First-principles data

We ran LAK on r²SCAN geometries on a Zn atom (bonded to 4 O; 3.03 Å from the defect) at an O vacancy holding two H (charge 0; as two H on metals; the missing O was bonded to 2 In and 2 Zn; nearest metals In at 2.1 Å, Zn at 2.2 Å, Zn at 2.4 Å, In at 2.8 Å and Zn at 3.0 Å) in a-In-Zn-O (cation ratio In:Zn = 1:2) (remark: such values missed their lab check; a learned potential made the glass; includes a lasting rearrangement of the glass) and found that its quadrupole coupling C_Q of ⁶⁷Zn is 32.1 MHz.

We ran LAK on r²SCAN geometries on a Zn atom (bonded to 4 O; to 5 O without the defect; 2.71 Å from the defect) at an O vacancy holding one H (charge +1; as H on metal; the missing O was bonded to 2 Ga and 1 Zn; nearest metals Ga at 1.7 Å, Ga at 2.2 Å, Zn at 2.7 Å, Ga at 2.9 Å and Ga at 3.5 Å) in amorphous In-Ga-Zn oxide (In:Ga:Zn = 1:4:1) (remark: such values missed their lab check; a learned potential made the glass) and found that its quadrupole coupling C_Q of ⁶⁷Zn is 26.9 MHz.

When a Zn atom (bonded to 3 O at 1.86 to 1.93 Å) in a-Ga-Zn-O (cation ratio Ga:Zn = 2:1) (quenched sample no. 8, free of defects) is calculated with HSE06 on r²SCAN geometries (remark: such values missed their lab check; a learned potential made the glass), the quadrupole coupling C_Q of ⁶⁷Zn is 50.7 MHz.

We ran LAK on r²SCAN geometries on a Zn atom (with a share of the trapped electrons; neighbours O at 1.94, 1.95 and 2.01 Å; nearest metal In at 2.56 Å; 3.58 Å from the defect) at interstitial H (charge -1; as a hydroxyl; nearest metals Zn at 2.3 Å, Zn at 2.4 Å, Ga at 2.6 Å, Zn at 2.6 Å and In at 3.0 Å) in amorphous InGaZnO_x (In/Ga/Zn molar ratio 1/3/6) (remark: such values missed their lab check; a learned potential made the glass; metals trap two of the electrons, and in HSE06 such forms are almost never as stable as charge +1; includes a lasting rearrangement of the glass) and found that its quadrupole coupling C_Q of ⁶⁷Zn is 14.0 MHz and its field-gradient asymmetry η is 0.35.

We ran r²SCAN on a Zn atom (bonded to 4 O; to 3 O without the defect; 3.19 Å from the defect) at an O vacancy (charge +2; the missing O was bonded to 2 Ga and 1 Zn; nearest metals Zn at 1.8 Å, Ga at 2.0 Å, Ga at 2.4 Å, Ga at 3.0 Å and Zn at 3.2 Å) in a-Ga-Zn-O (cation ratio Ga:Zn = 1:1) (remark: such values missed their lab check; a learned potential made the glass) and found that its quadrupole coupling C_Q of ⁶⁷Zn is 22.6 MHz and its field-gradient asymmetry η is 0.63.

We ran LAK on r²SCAN geometries on a Zn atom (bonded to 4 O; to 5 O without the defect; 2.40 Å from the defect) at an O vacancy (charge 0; the missing O was bonded to 5 Zn; nearest metals Zn at 1.9 Å, Zn at 2.0 Å, Zn at 2.1 Å, Zn at 2.4 Å and Zn at 2.6 Å) in a-Ga-Zn-O (cation ratio Ga:Zn = 1:5) (remark: such values missed their lab check; a learned potential made the glass) and found that its quadrupole coupling C_Q of ⁶⁷Zn is -17.4 MHz.

When a Zn atom (bonded to 4 O; 3.04 Å from the defect) at interstitial H (charge -1; as a hydroxyl; nearest metals Zn at 2.3 Å, Zn at 2.5 Å, Zn at 2.5 Å, Zn at 2.5 Å and In at 2.8 Å) in a-In-Zn-O (cation ratio In:Zn = 1:5) is calculated with HSE06 on r²SCAN geometries (remark: such values missed their lab check; a learned potential made the glass; it may ionize in a larger cell; metals trap two of the electrons, and in HSE06 such forms are almost never as stable as charge +1; includes a lasting rearrangement of the glass), the quadrupole coupling C_Q of ⁶⁷Zn is 14.9 MHz.

When a Zn atom (bonded to 4 O; 2.48 Å from the defect) at interstitial H (charge +1; as a hydroxyl; nearest metals Zn at 2.3 Å, Zn at 2.5 Å, In at 2.8 Å, In at 2.8 Å and In at 3.0 Å) in a-In-Zn-O (cation ratio In:Zn = 1:3) is calculated with r²SCAN (remark: such values missed their lab check; a learned potential made the glass; includes a lasting rearrangement of the glass), the quadrupole coupling C_Q of ⁶⁷Zn is -20.1 MHz and the field-gradient asymmetry η is 0.75.

When a Zn atom (bonded to 3 O and 1 H; to 4 O without the defect; 1.43 Å from the defect) at an O vacancy holding one H (charge -1; as H on metal; the missing O was bonded to 1 Ga and 2 Zn; nearest metals Zn at 1.4 Å, Ga at 1.8 Å, Zn at 2.0 Å, Zn at 3.4 Å and In at 3.6 Å) in amorphous In-Ga-Zn oxide (In:Ga:Zn = 1:1:4) is calculated with LAK on r²SCAN geometries (remark: such values missed their lab check; a learned potential made the glass; it may ionize in a larger cell; metals trap two of the electrons, and in HSE06 such forms are almost never as stable as charge +1), the quadrupole coupling C_Q of ⁶⁷Zn is 27.1 MHz.

We ran HSE06 on r²SCAN geometries on a Zn atom (neighbours O at 1.92, 1.99, 2.06 and 2.27 Å; nearest metal Ga at 2.84 Å; 2.79 Å from the defect) at interstitial H (charge +1; as a hydroxyl; nearest metals Zn at 2.3 Å, Zn at 2.5 Å, Ga at 2.6 Å, Zn at 2.8 Å and Ga at 2.9 Å) in a-Ga-Zn-O (cation ratio Ga:Zn = 1:2) (remark: such values missed their lab check; a learned potential made the glass; includes a lasting rearrangement of the glass) and found that its quadrupole coupling C_Q of ⁶⁷Zn is 32.9 MHz and its field-gradient asymmetry η is 0.84.

When a Zn atom (bonded to 5 O at 1.92 to 2.17 Å) in a-InGaZnO4 cooled at a rate of 3 × 10¹² K/s (quenched sample no. 6, free of defects) is calculated with HSE06 on r²SCAN geometries (remark: such values missed their lab check; a learned potential made the glass; the sign means little, as η is near 1), the quadrupole coupling C_Q of ⁶⁷Zn is -14.6 MHz.

When a Zn atom (bonded to 4 O; 3.53 Å from the defect) at an O vacancy (charge +2; the missing O was bonded to 1 In and 2 Ga; nearest metals In at 2.3 Å, Ga at 2.3 Å, Ga at 2.4 Å, In at 2.9 Å and In at 3.4 Å) in amorphous In-Ga-Zn oxide (In:Ga:Zn = 3:2:1) is calculated with LAK on r²SCAN geometries (remark: such values missed their lab check; a learned potential made the glass; includes a lasting rearrangement of the glass), the quadrupole coupling C_Q of ⁶⁷Zn is 23.7 MHz.